Relaxed structures from a DFT study of W on Au's site at the 1/2⟨110⟩ 60° dislocation in Au (Fm-3m)

They can include metastable forms and reference structures, such as a clean host or a free molecule. Learned potentials proposed many of the starting structures, and made any amorphous part.

The defect in the dipole's cell (Au629W), relaxed in PBEsol with the first 426 atoms held:
630
Lattice="43.9403 0 -0.7218 1.2405 28.2963 0.7132 0 0 8.6613" pbc="T T T"
Au 25.762 1.048 -0.359
Au 20.598 1.246 -0.286
Au 27.482 3.318 -0.309
Au 32.586 3.256 -0.284
Au 22.343 3.484 -0.265
Au 37.706 3.279 -0.156
Au 29.203 5.614 -0.243
Au 34.266 5.583 -0.192
Au 24.117 5.735 -0.234
Au 30.933 7.942 -0.177
Au 25.957 8.037 -0.189
Au 40.888 8.031 -0.162
Au 39.33 5.637 -0.109
Au 35.922 7.942 -0.146
Au 27.719 10.375 -0.126
Au 42.842 3.41 -0.025
Au 24.541 12.894 -0.036
Au 26.217 15.231 0.034
Au 21.354 15.452 0.074
Au 23.052 17.79 0.144
Au 24.841 20.127 0.2
Au 19.93 20.302 0.224
Au 3.418 10.666 0.269
Au 21.758 22.606 0.272
Au 23.527 24.86 0.304
Au 25.272 27.098 0.326
Au 1.867 8.208 0.388
Au 20.11 27.293 0.397
Au 0.494 5.775 0.713
Au 2.457 1.239 0.805
Au 4.097 3.591 0.917
Au 28.332 0.979 1.065
Au 23.183 1.144 1.118
Au 7.662 1.351 1.085
Au 30.035 3.273 1.136
Au 18.012 1.334 1.193
Au 12.848 1.4 1.218
Au 35.143 3.259 1.212
Au 24.919 3.391 1.15
Au 19.751 3.582 1.217
Au 31.735 5.588 1.218
Au 26.666 5.664 1.198
Au 21.545 5.822 1.233
Au 5.761 5.899 1.224
Au 43.357 8.107 1.224
Au 9.334 3.659 1.262
Au 14.542 3.7 1.284
Au 36.798 5.597 1.295
Au 16.305 5.97 1.303
Au 33.429 7.931 1.283
Au 28.44 7.978 1.257
Au 38.409 7.977 1.301
Au 23.492 8.119 1.263
Au 18.646 8.322 1.307
Au 30.175 10.324 1.317
Au 25.274 10.454 1.323
Au 43.805 1.14 1.448
Au 40.27 3.332 1.357
Au 41.872 5.698 1.374
Au 11.007 5.981 1.366
Au 9.122 8.33 1.445
Au 13.89 8.419 1.369
Au 20.42 10.669 1.357
Au 15.572 10.831 1.417
Au 26.977 12.796 1.392
Au 22.11 13.006 1.426
Au 10.721 10.801 1.496
Au 12.356 13.234 1.533
Au 17.24 13.196 1.471
Au 23.786 15.341 1.499
Au 18.917 15.545 1.533
Au 2.067 27.171 1.468
Au 5.866 10.718 1.619
Au 7.485 13.149 1.627
Au 9.132 15.587 1.625
Au 14.023 15.634 1.564
Au 20.619 17.889 1.6
Au 10.79 18.008 1.618
Au 15.715 18.008 1.606
Au 7.477 20.34 1.625
Au 12.456 20.394 1.639
Au 9.081 22.722 1.625
Au 5.604 24.982 1.56
Au 7.237 27.334 1.633
Au 4.296 8.295 1.67
Au 4.246 15.476 1.737
Au 5.88 17.917 1.686
Au 22.399 20.224 1.661
Au 17.445 20.357 1.665
Au 24.326 22.521 1.693
Au 14.144 22.739 1.703
Au 19.211 22.674 1.725
Au 26.117 24.762 1.71
Au 10.732 25.063 1.705
Au 0.971 10.565 1.813
Au 2.598 13.026 1.765
Au 20.953 24.951 1.775
Au 15.841 25.058 1.786
Au 22.688 27.201 1.808
Au 12.407 27.382 1.825
Au 17.54 27.356 1.858
Au 1.488 3.501 2.22
Au 3.093 5.848 2.314
Au 5.052 1.319 2.366
Au 25.762 1.048 2.528
Au 20.598 1.246 2.601
Au 10.262 1.38 2.627
Au 27.482 3.318 2.578
Au 32.586 3.256 2.603
Au 22.343 3.484 2.622
Au 6.723 3.623 2.591
Au 29.203 5.614 2.644
Au 15.429 1.388 2.66
Au 37.706 3.279 2.731
Au 11.938 3.695 2.737
Au 17.148 3.66 2.698
Au 34.266 5.583 2.695
Au 24.117 5.735 2.653
Au 18.942 5.908 2.709
Au 30.933 7.942 2.711
Au 35.922 7.942 2.741
Au 25.957 8.037 2.698
Au 40.888 8.031 2.725
Au 21.054 8.219 2.725
Au 39.33 5.637 2.779
Au 8.383 5.939 2.796
Au 13.651 5.997 2.784
Au 11.514 8.386 2.846
Au 16.263 8.397 2.781
Au 27.719 10.375 2.761
Au 22.843 10.556 2.78
Au 17.998 10.77 2.828
Au 42.842 3.41 2.863
Au 13.146 10.839 2.897
Au 24.541 12.894 2.851
Au 19.678 13.114 2.891
Au 14.798 13.238 2.943
Au 26.217 15.231 2.922
Au 6.713 8.3 2.967
Au 8.297 10.752 2.992
Au 9.92 13.196 3.019
Au 21.354 15.452 2.961
Au 11.576 15.624 3.033
Au 16.472 15.608 2.99
Au 23.052 17.79 3.031
Au 18.173 17.963 3.049
Au 6.548 22.679 3.028
Au 4.653 27.264 2.984
Au 5.044 13.1 3.134
Au 6.69 15.538 3.118
Au 8.333 17.971 3.086
Au 13.252 18.023 3.052
Au 24.841 20.127 3.087
Au 4.998 20.283 3.091
Au 19.93 20.302 3.111
Au 9.963 20.378 3.069
Au 14.952 20.387 3.098
Au 11.613 22.74 3.112
Au 8.168 25.039 3.072
Au 3.418 10.666 3.156
Au 21.758 22.606 3.159
Au 16.676 22.719 3.165
Au 23.527 24.86 3.191
Au 18.393 25.019 3.232
Au 13.289 25.069 3.204
Au 25.272 27.098 3.213
Au 9.827 27.364 3.191
Au 1.867 8.208 3.275
Au 20.11 27.293 3.284
Au 14.975 27.384 3.3
Au 0.494 5.775 3.6
Au 2.457 1.239 3.692
Au 4.097 3.591 3.804
Au 28.332 0.979 3.952
Au 23.183 1.144 4.005
Au 7.662 1.351 3.972
Au 30.035 3.273 4.023
Au 24.919 3.391 4.037
Au 18.012 1.334 4.08
Au 12.848 1.4 4.105
Au 35.143 3.259 4.099
Au 19.751 3.582 4.104
Au 9.334 3.659 4.149
Au 31.735 5.588 4.105
Au 26.666 5.664 4.085
Au 21.545 5.822 4.12
Au 5.761 5.899 4.111
Au 28.44 7.978 4.144
Au 43.357 8.107 4.111
Au 40.27 3.332 4.244
Au 14.542 3.7 4.171
Au 36.798 5.597 4.182
Au 16.305 5.97 4.191
Au 33.429 7.931 4.17
Au 38.409 7.977 4.188
Au 23.492 8.119 4.15
Au 18.646 8.322 4.194
Au 30.175 10.324 4.204
Au 25.274 10.454 4.21
Au 20.42 10.669 4.245
Au 43.805 1.14 4.335
Au 41.872 5.698 4.261
Au 11.007 5.981 4.253
Au 9.122 8.33 4.332
Au 13.89 8.419 4.257
Au 15.572 10.831 4.304
Au 26.977 12.796 4.279
Au 22.11 13.006 4.313
Au 10.721 10.801 4.383
Au 12.356 13.234 4.42
Au 17.24 13.196 4.358
Au 23.786 15.341 4.386
Au 18.917 15.545 4.42
Au 5.604 24.982 4.447
Au 2.067 27.171 4.355
Au 5.866 10.718 4.506
Au 7.485 13.149 4.514
Au 9.132 15.587 4.512
Au 14.023 15.634 4.451
Au 20.619 17.889 4.487
Au 10.79 18.008 4.505
Au 15.715 18.008 4.493
Au 22.399 20.224 4.548
Au 7.477 20.34 4.512
Au 12.456 20.394 4.526
Au 9.081 22.722 4.512
Au 7.237 27.334 4.52
Au 4.296 8.295 4.557
Au 4.246 15.476 4.624
Au 5.88 17.917 4.573
Au 17.445 20.357 4.552
Au 24.326 22.521 4.58
Au 14.144 22.739 4.59
Au 19.211 22.674 4.612
Au 26.117 24.762 4.597
Au 10.732 25.063 4.592
Au 0.971 10.565 4.7
Au 2.598 13.026 4.652
Au 20.953 24.951 4.662
Au 15.841 25.058 4.673
Au 22.688 27.201 4.695
Au 12.407 27.382 4.712
Au 17.54 27.356 4.746
Au 1.488 3.501 5.107
Au 3.093 5.848 5.201
Au 5.052 1.319 5.253
Au 25.762 1.048 5.415
Au 20.598 1.246 5.488
Au 10.262 1.38 5.514
Au 15.429 1.388 5.547
Au 27.482 3.318 5.465
Au 32.586 3.256 5.49
Au 22.343 3.484 5.51
Au 6.723 3.623 5.478
Au 29.203 5.614 5.531
Au 24.117 5.735 5.54
Au 37.706 3.279 5.618
Au 11.938 3.695 5.624
Au 17.148 3.66 5.586
Au 34.266 5.583 5.582
Au 18.942 5.908 5.596
Au 30.933 7.942 5.598
Au 35.922 7.942 5.628
Au 25.957 8.037 5.586
Au 40.888 8.031 5.612
Au 21.054 8.219 5.612
Au 27.719 10.375 5.648
Au 39.33 5.637 5.666
Au 8.383 5.94 5.683
Au 13.651 5.997 5.671
Au 11.514 8.386 5.733
Au 16.263 8.397 5.668
Au 22.843 10.556 5.667
Au 17.998 10.77 5.715
Au 24.541 12.894 5.738
Au 42.842 3.41 5.75
Au 13.145 10.839 5.784
Au 19.678 13.114 5.778
Au 14.798 13.238 5.83
Au 26.217 15.231 5.809
Au 21.354 15.452 5.848
Au 6.713 8.3 5.855
Au 8.297 10.752 5.879
Au 9.92 13.196 5.906
Au 11.576 15.624 5.92
Au 16.472 15.608 5.877
Au 23.052 17.79 5.918
Au 13.252 18.023 5.939
Au 18.173 17.963 5.936
Au 6.548 22.679 5.916
Au 4.653 27.264 5.871
Au 3.418 10.666 6.043
Au 5.044 13.1 6.021
Au 6.69 15.538 6.005
Au 8.333 17.971 5.973
Au 24.841 20.127 5.974
Au 4.998 20.283 5.978
Au 19.93 20.302 5.998
Au 9.963 20.378 5.956
Au 14.952 20.387 5.985
Au 21.758 22.606 6.046
Au 11.613 22.74 5.999
Au 8.168 25.039 5.959
Au 16.676 22.719 6.052
Au 23.527 24.86 6.078
Au 18.393 25.019 6.119
Au 13.289 25.069 6.091
Au 25.272 27.098 6.1
Au 9.827 27.364 6.078
Au 1.867 8.208 6.162
Au 20.11 27.293 6.171
Au 14.975 27.384 6.187
Au 0.494 5.775 6.487
Au 2.457 1.239 6.579
Au 4.097 3.591 6.692
Au 28.332 0.979 6.839
Au 23.183 1.144 6.893
Au 7.662 1.351 6.859
Au 30.035 3.273 6.91
Au 24.919 3.391 6.925
Au 18.012 1.334 6.968
Au 12.848 1.4 6.992
Au 35.143 3.259 6.987
Au 19.751 3.582 6.991
Au 9.334 3.659 7.037
Au 31.735 5.588 6.992
Au 26.666 5.664 6.973
Au 21.545 5.822 7.007
Au 5.761 5.899 6.998
Au 28.44 7.978 7.031
Au 23.492 8.119 7.038
Au 43.357 8.107 6.999
Au 40.27 3.332 7.131
Au 14.542 3.7 7.058
Au 36.798 5.597 7.069
Au 41.872 5.698 7.149
Au 11.007 5.981 7.14
Au 16.305 5.97 7.078
Au 33.429 7.931 7.057
Au 38.409 7.977 7.075
Au 18.646 8.322 7.081
Au 13.89 8.419 7.144
Au 30.175 10.324 7.091
Au 25.274 10.454 7.098
Au 20.42 10.669 7.131
Au 43.805 1.14 7.223
Au 9.122 8.33 7.219
Au 15.572 10.831 7.191
Au 26.977 12.796 7.167
Au 22.11 13.006 7.2
Au 17.24 13.196 7.245
Au 2.067 27.171 7.242
Au 10.721 10.801 7.27
Au 12.356 13.234 7.307
Au 23.786 15.341 7.274
Au 18.917 15.545 7.307
Au 14.023 15.634 7.338
Au 5.604 24.982 7.334
Au 4.296 8.295 7.444
Au 5.866 10.718 7.393
Au 7.485 13.149 7.402
Au 9.132 15.587 7.399
Au 20.619 17.889 7.374
Au 10.79 18.008 7.392
Au 15.715 18.008 7.38
Au 22.399 20.224 7.435
Au 7.477 20.34 7.399
Au 12.456 20.394 7.413
Au 17.445 20.357 7.439
Au 9.081 22.722 7.399
Au 7.237 27.334 7.407
Au 2.598 13.026 7.539
Au 4.246 15.476 7.511
Au 5.88 17.917 7.461
Au 24.326 22.521 7.468
Au 14.144 22.739 7.477
Au 19.211 22.674 7.499
Au 26.117 24.762 7.485
Au 20.953 24.951 7.549
Au 10.732 25.063 7.479
Au 0.971 10.565 7.586
Au 15.841 25.058 7.56
Au 22.688 27.201 7.582
Au 12.407 27.382 7.599
Au 17.54 27.356 7.633
Au 1.488 3.502 7.994
Au 5.052 1.319 8.14
Au 3.093 5.848 8.088
Au 10.262 1.38 8.401
Au 15.429 1.388 8.434
Au 6.723 3.623 8.365
Au 11.938 3.695 8.511
Au 17.148 3.66 8.472
Au 18.942 5.908 8.483
Au 21.054 8.219 8.499
Au 8.383 5.939 8.569
Au 13.651 5.997 8.558
Au 11.514 8.386 8.62
Au 16.263 8.397 8.555
Au 22.843 10.556 8.554
Au 17.998 10.77 8.602
Au 6.713 8.3 8.741
Au 13.146 10.839 8.671
Au 19.678 13.114 8.665
Au 14.798 13.238 8.717
Au 8.297 10.752 8.766
Au 9.92 13.196 8.793
Au 11.576 15.624 8.807
Au 16.472 15.608 8.764
Au 13.252 18.023 8.826
Au 18.173 17.963 8.823
Au 9.963 20.378 8.843
Au 6.548 22.679 8.802
Au 8.168 25.039 8.846
Au 4.653 27.264 8.757
Au 5.044 13.1 8.908
Au 6.69 15.538 8.892
Au 8.333 17.971 8.86
Au 4.998 20.283 8.865
Au 14.952 20.387 8.872
Au 11.613 22.74 8.886
Au 16.676 22.719 8.939
Au 18.393 25.019 9.006
Au 13.289 25.069 8.977
Au 9.827 27.364 8.965
Au 14.975 27.384 9.074
Au 30.9 0.944 -0.382
Au 36.044 0.955 -0.284
Au 42.463 10.467 -0.262
Au 44.092 12.923 -0.32
Au 37.558 10.35 -0.155
Au 39.2 12.786 -0.181
Au 40.847 15.213 -0.193
Au 42.481 17.648 -0.213
Au 41.218 1.05 -0.073
Au 32.638 10.304 -0.127
Au 29.422 12.728 -0.065
Au 34.319 12.7 -0.105
Au 35.976 15.136 -0.088
Au 37.593 17.617 -0.073
Au 39.167 20.029 -0.059
Au 31.098 15.095 -0.015
Au 32.751 17.486 0.031
Au 34.42 19.928 0.049
Au 27.897 17.573 0.098
Au 29.652 19.941 0.147
Au 32.206 22.33 0.133
Au 37.47 22.328 0.061
Au 26.922 22.433 0.216
Au 33.931 24.617 0.162
Au 28.717 24.68 0.226
Au 39.133 24.681 0.313
Au 30.443 26.946 0.26
Au 35.61 26.931 0.284
Au 1.798 15.387 0.369
Au 40.811 27.001 0.526
Au 42.764 22.471 0.556
Au 44.379 24.813 0.68
Au 33.468 0.94 1.087
Au 40.01 10.4 1.246
Au 41.644 12.838 1.2
Au 43.293 15.284 1.173
Au 38.631 0.982 1.269
Au 35.101 10.314 1.309
Au 36.762 12.738 1.307
Au 38.404 15.19 1.306
Au 40.023 17.61 1.315
Au 41.593 20.027 1.274
Au 31.87 12.694 1.362
Au 33.538 15.084 1.396
Au 35.165 17.498 1.449
Au 36.785 19.978 1.436
Au 28.653 15.142 1.455
Au 30.321 17.503 1.509
Au 4 22.617 1.542
Au 25.477 17.679 1.57
Au 32.032 19.905 1.551
Au 27.253 20.021 1.614
Au 34.81 22.34 1.56
Au 29.538 22.365 1.624
Au 31.319 24.631 1.634
Au 36.53 24.64 1.638
Au 2.532 20.206 1.707
Au 40.103 22.416 1.691
Au 33.022 26.926 1.694
Au 27.859 27.007 1.732
Au 0.985 17.744 1.849
Au 38.201 26.96 1.814
Au 41.761 24.73 1.963
Au 43.409 27.074 2.099
Au 30.899 0.946 2.506
Au 36.043 0.95 2.604
Au 42.461 10.468 2.625
Au 44.092 12.921 2.567
Au 44.033 20.1 2.554
Au 37.558 10.349 2.731
Au 39.201 12.784 2.706
Au 40.84 15.222 2.69
Au 42.468 17.651 2.667
Au 41.215 1.048 2.813
Au 32.638 10.303 2.76
Au 29.421 12.727 2.822
Au 34.318 12.696 2.784
Au 35.98 15.116 2.802
Au 37.594 17.58 2.835
Au 31.095 15.091 2.873
Au 32.739 17.481 2.92
Au 39.167 20.025 2.86
Au 1.426 22.54 2.906
Au 3.027 24.902 2.938
Au 27.901 17.574 2.986
Au 29.638 19.94 3.028
Au 34.412 19.915 2.954
Au 32.17 22.329 3.023
Au 37.466 22.365 2.981
Au 26.914 22.431 3.105
Au 33.922 24.634 3.057
Au 28.716 24.68 3.115
Au 30.444 26.946 3.149
Au 3.431 17.844 3.199
Au 39.132 24.683 3.196
Au 35.607 26.936 3.168
Au 1.8 15.386 3.256
Au 42.759 22.468 3.442
Au 40.805 26.996 3.412
Au 44.375 24.811 3.566
Au 33.466 0.939 3.978
Au 40.011 10.397 4.136
Au 41.644 12.842 4.085
Au 43.292 15.285 4.056
Au 38.629 0.981 4.156
Au 35.1 10.313 4.196
Au 36.762 12.733 4.196
Au 38.403 15.191 4.205
Au 40.021 17.606 4.21
Au 41.589 20.024 4.155
Au 31.87 12.694 4.251
Au 28.655 15.143 4.343
Au 33.537 15.086 4.286
Au 35.169 17.498 4.312
Au 30.322 17.505 4.401
Au 32.026 19.905 4.432
Au 36.77 19.994 4.401
Au 34.803 22.347 4.409
Au 4.002 22.617 4.425
Au 25.478 17.679 4.455
Au 27.255 20.022 4.509
Au 29.545 22.365 4.509
Au 31.324 24.629 4.525
Au 36.534 24.637 4.528
Au 2.536 20.204 4.599
Au 40.1 22.413 4.58
Au 33.025 26.92 4.584
Au 27.858 27.006 4.619
Au 0.98 17.744 4.731
Au 38.199 26.956 4.704
Au 41.761 24.727 4.85
Au 43.408 27.073 4.985
Au 30.9 0.941 5.391
Au 44.02 20.101 5.436
Au 36.043 0.952 5.489
Au 42.462 10.469 5.511
Au 44.091 12.924 5.454
Au 42.478 17.648 5.55
Au 32.638 10.303 5.648
Au 37.558 10.348 5.618
Au 39.2 12.786 5.59
Au 40.847 15.214 5.576
Au 41.219 1.051 5.7
Au 29.422 12.729 5.71
Au 34.317 12.699 5.673
Au 35.976 15.128 5.693
Au 37.587 17.616 5.747
Au 31.099 15.096 5.762
Au 32.754 17.49 5.808
Au 39.16 20.026 5.772
Au 1.44 22.54 5.792
Au 3.031 24.902 5.824
Au 27.897 17.573 5.874
Au 29.652 19.941 5.913
Au 34.409 19.945 5.858
Au 32.21 22.33 5.918
Au 37.468 22.329 5.896
Au 26.925 22.434 5.992
Au 33.933 24.611 5.961
Au 28.72 24.679 6.002
Au 30.444 26.945 6.035
Au 1.798 15.387 6.143
Au 3.427 17.844 6.085
Au 39.138 24.68 6.079
Au 35.607 26.93 6.052
Au 42.783 22.476 6.323
Au 40.813 27.002 6.297
Au 44.387 24.816 6.451
Au 33.47 0.937 6.864
Au 43.292 15.286 6.946
Au 38.632 0.984 7.044
Au 40.01 10.402 7.021
Au 41.645 12.836 6.974
Au 41.599 20.025 7.042
Au 35.102 10.314 7.083
Au 31.87 12.696 7.138
Au 36.762 12.735 7.082
Au 38.406 15.182 7.084
Au 40.055 17.585 7.088
Au 28.655 15.142 7.23
Au 33.546 15.104 7.172
Au 35.19 17.563 7.211
W 36.776 19.969 7.245
Au 30.321 17.503 7.285
Au 25.475 17.68 7.343
Au 32.021 19.906 7.326
Au 34.949 22.306 7.318
Au 4.005 22.616 7.316
Au 27.262 20.023 7.392
Au 29.555 22.363 7.397
Au 31.327 24.629 7.41
Au 36.549 24.662 7.416
Au 2.527 20.205 7.483
Au 40.17 22.44 7.479
Au 33.028 26.924 7.469
Au 27.858 27.007 7.506
Au 0.981 17.745 7.621
Au 38.212 26.965 7.59
Au 41.776 24.745 7.738
Au 43.414 27.077 7.873
Au 44.022 20.102 8.329
Au 1.433 22.541 8.681
Au 3.031 24.901 8.712
Au 3.428 17.845 8.972
